PBEsol gives Os randomly substituted for Al in OsAl (Pm$\bar{3}$m) (defect concentration 12% on the Al sublattice, 6.1 per 100 sites overall, FM starting configuration) (remark: relaxed without spin) a minimum interatomic distance r$_{min}$ for Al-Al pairs of 2.87 Å, a shortest Al–Os distance of 2.51 Å and a minimum interatomic distance r$_{min}$ for Os-Os pairs of 2.47 Å.
PBEsol predicts that Ni$_{60}$Al$_{15}$O$_{25}$ as a non-crystalline solid (melt-quenched, collinear ferromagnetic initialisation) (remark: its elements have begun to separate, so it may depend on the cell's size; a learned potential made the glass) has a separation of the closest pair of Al atoms of 2.64 Å, a minimum Al–O interatomic distance of 1.71 Å, a minimum Al–Ni interatomic distance of 2.30 Å, a separation of the closest pair of O atoms of 2.30 Å, a minimum O–Ni interatomic distance of 1.82 Å and a separation of the closest pair of Ni atoms of 2.24 Å.
PBEsol gives Al randomly substituted for Si in CoSi$_{2}$ (Fm$\bar{3}$m) (12.1 defects per 100 lattice sites, i.e. 18% of the Si sublattice) a minimum interatomic distance r$_{min}$ for Al-Al pairs of 2.68 Å, a shortest Al–Co distance of 2.32 Å, a shortest Al–Si distance of 2.62 Å, a minimum interatomic distance r$_{min}$ for Co-Co pairs of 3.58 Å, a shortest Co–Si distance of 2.25 Å and a minimum interatomic distance r$_{min}$ for Si-Si pairs of 2.57 Å.